Computed values

Y2Ni3Ga6 (space group P-62m, No. 189)
functional: r2SCAN
Im ε_inter at ħω = 3 eV: 13
Im ε_inter at ħω = 5 eV: 9.8

Pd2CuIn3 (space group P4/mmm, No. 123)
functional: r2SCAN
spectral reflectance R(λ) at 450 nm: 57 %
spectral reflectance R(λ) at 550 nm: 65 %
spectral reflectance R(λ) at 633 nm: 66 %
spectral reflectance R(λ) at 650 nm: 66 %

RbLiMnSe2 (space group I-4m2, No. 119)
functional: r2SCAN+rVV10
electric field gradient asymmetry η at the manganese nucleus: 0.00
abs(CQ) for Mn: 13.5 MHz
highest-frequency Mn NQR line: 4.06 MHz
Se-site Vzz: 6.84 ×10²¹ V/m²
electric field gradient asymmetry η at the selenium nucleus: 0.72

InSbO3 (space group R-3, No. 148)
functional: r2SCAN+rVV10
bulk modulus: 38 GPa

Y3Au2Zn4 (space group C2/m)
functional: r2SCAN
elastic modulus c11: 126 GPa
elastic modulus c12: 68.6 GPa
elastic modulus c13: 58.4 GPa
elastic modulus c22: 160 GPa
elastic modulus c23: 70.2 GPa
elastic modulus c33: 119 GPa

CuMoO4 (space group P2/c)
functional: r2SCAN+U
magnetic moment per atom: 0.00 μB/atom

La5Ge2As (space group I4/mcm, No. 140)
functional: r2SCAN
electron occupation of the 5d subshell per lanthanum atom: 2.2
La 5d-band center vs. EF (occupied states): -1.67 eV
electron occupation of the 4f subshell per lanthanum atom: 0.1
La 4f-band center vs. EF (occupied states): -1.39 eV
electron occupation of the 4s subshell per germanium atom: 1.3
Ge 4s-band center vs. EF (occupied states): -8.05 eV

Y2NiRh2 (space group Immm)
functional: r2SCAN
Ni–Rh nearest-neighbor distance: 2.51 Å
Y–Rh nearest-neighbor distance: 2.81 Å

Cs3NaMn2I9 (space group P-3m1, No. 164)
functional: r2SCAN+U+rVV10
absolute value of the spin moment μS at the Mn site (SOC included): 4.48 μB
total ms (with SOC): 9.28 μB per formula unit

FeCo4Ir15 (space group P4/mmm, No. 123)
functional: r2SCAN
Fe-site Vzz: -0.45 ×10²¹ V/m²
electric field gradient asymmetry η at the iron nucleus: 0.00

MgIn (space group I41/amd, No. 141)
functional: r2SCAN
abs(CQ) for In: 103 MHz
highest-frequency In NQR line: 17.2 MHz

LaZr2Ni9 (space group R-3m)
functional: r2SCAN
first-neighbor distance r(Ni–Ni): 2.38 Å
Zr–Ni nearest-neighbor distance: 2.77 Å
La–Ni nearest-neighbor distance: 2.83 Å